When ScAlO3 (perovskite, Pnma) is measured, the shear modulus is 140 GPa (isotropic aggregate value). Calculations on ScAlO$_{3}$ (R3c) with DFT-PBE yield a hole mass (harmonic mean over directions) of 1.114 m_e, a shear modulus (Hill average) of 98.06 GPa, a Young's modulus (Hill average) of 248.9 GPa, an elastic constant C11 of 363.6 GPa and an elastic constant C12 of 165.0 GPa.